{"compound": "Cu-substituted Σ5 (310)[001] STGB (Al site) of CsCl-type RuAl", "system": "1.18 solute atoms per nm²", "method": "DFT (PBEsol)", "remark": "not checked against measurements", "lowest segregation energy relative to the same kind of site in bulk RuAl (negative if bound) [eV]": -0.82}
{"compound": "gaseous PhPO3H2", "system": "name: phenylphosphonic acid", "method": "ωB97X-D3(BJ)", "minimum P-O bond length [Å]": 1.466, "longest P–O bond distance [Å]": 1.608, "O-H bond distance [Å]": 0.968, "P-C bond distance [Å]": 1.786, "shortest distance between two bonded carbon atoms [Å]": 1.393, "length of the longest carbon–carbon bond [Å]": 1.402}